Compound & Theory & Remark & Result \\
\hline
N(CH$_3$)$_2$(ads) → CH$_3$NCH$_2$(ads) + H(ads) on the Mo(110) surface & harmonic transition-state theory on r²SCAN+rVV10//rev-vdW-DF2 & the same calculation in rev-vdW-DF2 missed its lab check on barriers & log10 k$_{fwd}$ (s⁻¹) at 200 °C 7.3; log10 k$_{fwd}$ (s⁻¹) at 300 °C 8.3; log10 k$_{fwd}$ (s⁻¹) at 400 °C 8.9; log10(k$_{rev}$/s⁻¹) at 300 °C, per site at unit coverages -0.5 \\
CH$_2$CH(CH$_2$)O(ads) → CH$_2$CH(CH)O(ads) + H(ads) on the Rh(211) surface & harmonic transition-state theory on optB88-vdW//rev-vdW-DF2 & the same calculation in rev-vdW-DF2 missed its lab check on barriers & log10 k$_{fwd}$ (s⁻¹) at 200 °C 9.8; log10 k$_{fwd}$ (s⁻¹) at 300 °C 10.3; log10 k$_{fwd}$ (s⁻¹) at 400 °C 10.7; log10(k$_{rev}$/s⁻¹) at 300 °C, per site at unit coverages 6.8 \\
the reaction AlH2Cl* → AlH2* + Cl* on Ir(111) & harmonic transition-state theory on RPBE//rev-vdW-DF2 & a bond is so stretched that an adsorbate may be little more than its pieces; the barrier may be far too high, as the path may not begin at the reactant's lowest pose & log10 k$_{fwd}$ (s⁻¹) at 200 °C -4.2; log10 k$_{fwd}$ (s⁻¹) at 300 °C -1.3; log10 k$_{fwd}$ (s⁻¹) at 400 °C 0.8; log10(k$_{rev}$/s⁻¹) at 300 °C, per site at unit coverages 11.3 \\
the reaction cyclo[C(CCH)CHCH(O)CHCH]* + O* → cyclo[C(CC)CHCH(O)CHCH]* + OH* on Ru(10-11) & harmonic transition-state theory on r²SCAN+rVV10//rev-vdW-DF2 & the same calculation in rev-vdW-DF2 missed its lab check on barriers & log₁₀(k$_1$/s⁻¹), forward step, per site with θ = 1 for each adsorbed reactant, T = 200 °C -4.2; log₁₀(k$_1$/s⁻¹), forward step, per site with θ = 1 for each adsorbed reactant, T = 300 °C -1.2; log₁₀(k$_1$/s⁻¹), forward step, per site with θ = 1 for each adsorbed reactant, T = 400 °C 1.0; log10(k$_{rev}$/s⁻¹) at 300 °C, per site at unit coverages 2.3 \\
decomposition of adsorbed SiCl$_2$I to adsorbed SiCl$_2$ and adsorbed I on the silicon-terminated (10-11) face of hexagonal MoSi$_2$ & harmonic transition-state theory on optB88-vdW//rev-vdW-DF2 & the same calculation in rev-vdW-DF2 missed its lab check on barriers; the surface itself rearranges & log10 k$_{fwd}$ (s⁻¹) at 200 °C 11.6; log10 k$_{fwd}$ (s⁻¹) at 300 °C 11.8; log10 k$_{fwd}$ (s⁻¹) at 400 °C 11.9; log10(k$_{rev}$/s⁻¹) at 300 °C, per site at unit coverages 4.9 \\
the reaction CO* → C* + O* on Si-terminated CoSi2(111) & harmonic transition-state theory on RPBE//rev-vdW-DF2 & the surface itself rearranges; a much lower path may exist & log10 k$_{fwd}$ (s⁻¹) at 200 °C -14.7; log10 k$_{fwd}$ (s⁻¹) at 300 °C -10.0; log10 k$_{fwd}$ (s⁻¹) at 400 °C -6.8; log10(k$_{rev}$/s⁻¹) at 300 °C, per site at unit coverages 6.7; log10 γ at 300 °C, γ = reaction probability per gas-surface collision -16.4 \\